## α-cristobalite SiO2(101) surface with 4.9 single silanol groups per nm², surface O atom (bonded to Si, and to S of the adsorbate; 1.2 Å below the adsorbate-free surface's top heavy atom) beside adsorbed atomic S, adsorbate coverage of 0.61 per nm²
HSE06 ΔSCF on r²SCAN+rVV10 geometries results
remark: its lab check passed, but had no case like this; at best metastable, as a reacted form is lower; a bond of the surface opens
core-level O 1s binding energy (from the vacuum level of the adsorbate-free surface, calibrated to one measured line): 538.06 eV
core-level O 1s binding-energy shift (relative to the substrate's own line): 0.11 eV